First-principles data

TbPt2Ge2 in P4/nmm / r²SCAN / electrons per atom (filled shells, Tb 5d): 2.1 / band centre from the Fermi level (filled shells, Tb 5d): -2.83 eV / electrons per atom (filled shells, Pt 5d): 9.0 / band centre from the Fermi level (filled shells, Pt 5d): -4.17 eV / electrons per atom (filled shells, Ge 4s): 1.4 / band centre from the Fermi level (filled shells, Ge 4s): -9.63 eV